First-principles data

Calculations on Rb8Ba6Lu6PdTe7O42 in R-3 with r2SCAN yield an E_form of -2.27 eV atom⁻¹.
With HSE06, we obtain for NiO in P63/mmc, No. 194 an E_form of -1.40 eV atom⁻¹. Experiment gives NiO (Fm-3m) a formation enthalpy of -239.7 kJ/mol (298.15 K).
With r2SCAN, we obtain for Co3NiY6 in Cm, No. 8 an E_form of -0.10 eV atom⁻¹.
Calculations on N4O8Zr7 in P1, No. 1 with HSE06 yield an E_form of -2.89 eV atom⁻¹.
With r2SCAN, we obtain for InO4Ru in I41md, No. 109 an E_form of -1.34 eV atom⁻¹.
Calculations on La2CuSiN4 in C2/m with r2SCAN yield an E_form of -1.06 eV atom⁻¹.
With PBEsol, we obtain for Co4Ga8Li3Ni3 in Cmmm, No. 65 an E_form of -0.31 eV atom⁻¹.
With r2SCAN, we obtain for Co4SbTe3 in P63/mmc an E_form of -0.03 eV atom⁻¹.
Calculations on BiMnSi2 in P2/m, No. 10 with r2SCAN+rVV10 yield an E_form of -0.09 eV atom⁻¹.
Calculations on Fr3KPt2BiSb3 in Pmn21 with r2SCAN+rVV10 yield an E_form of -0.54 eV atom⁻¹.
Calculations on La2MoN3 in C2/m with r2SCAN yield an E_form of -1.27 eV atom⁻¹.
With r2SCAN, we obtain for InN2Ta2 in Cmc21, No. 36 an E_form of -1.04 eV atom⁻¹.
With r2SCAN+U, we obtain for Mg2MoO4 in P4122, No. 91 an E_form of -2.59 eV atom⁻¹.
With r2SCANh, we obtain for BeMgS2 in P3m1, No. 156 an E_form of -1.30 eV atom⁻¹.
With r2SCAN, we obtain for FeTa3N6 in Pna21 an E_form of -0.95 eV atom⁻¹.
With r2SCAN+U, we obtain for NaO5V2 in Pmmn, No. 59 an E_form of -2.42 eV atom⁻¹.
With r2SCAN+U, we obtain for Fe2O4Ti in P2/c, No. 13 an E_form of -2.18 eV atom⁻¹. Measurements on Fe2O4Ti (ulvospinel, Fd-3m) find a formation enthalpy of -1497.4 kJ/mol (298.15 K).
With r2SCAN, we obtain for MgS6Sc2Ta in Imma, No. 74 an E_form of -1.77 eV atom⁻¹.
Calculations on PtSe4Y2 in P212121, No. 19 with r2SCAN+rVV10 yield an E_form of -1.52 eV atom⁻¹.
Calculations on Cu2In2O5 in P21212 with r2SCAN+U yield an E_form of -1.42 eV atom⁻¹.
With r2SCAN+rVV10, we obtain for O6Rh2SnZn in R3, No. 146 an E_form of -1.33 eV atom⁻¹.
With r2SCAN, we obtain for La2N3Sc in Cm, No. 8 an E_form of -1.68 eV atom⁻¹.
With r2SCAN, we obtain for CaMgRh2O5 in C2/m an E_form of -1.90 eV atom⁻¹.
Calculations on As2Ge2Te5 in P-3m1, No. 164 with r2SCAN+D4 yield an E_form of -0.02 eV atom⁻¹.
With r2SCAN+rVV10, we obtain for rock-salt AlP in Fm-3m an E_form of -0.39 eV atom⁻¹. Experimentally, AlP (F-43m) has a formation enthalpy of -39.8 kcal/mol (298 K).
With r2SCAN+rVV10, we obtain for HoCCl6 in P63/m an E_form of -1.26 eV atom⁻¹.
With r2SCAN+U, we obtain for CuMgO2 in Cmmm, No. 65 an E_form of -1.89 eV atom⁻¹.
Calculations on Ga4N5Y in R3m, No. 160 with r2SCAN yield an E_form of -0.76 eV atom⁻¹.
With r2SCAN, we obtain for N3Ta5 in Pca21, No. 29 an E_form of -1.05 eV atom⁻¹.
With r2SCAN, we obtain for AlCrN5Sc3 in Pm, No. 6 an E_form of -1.74 eV atom⁻¹.
Calculations on SiAs2Se5 in P21/m with r2SCAN+rVV10 yield an E_form of -0.24 eV atom⁻¹.
With r2SCAN, we obtain for BiCsSe3 in P1, No. 1 (nonmagnetic calculation) an E_form of -0.63 eV atom⁻¹.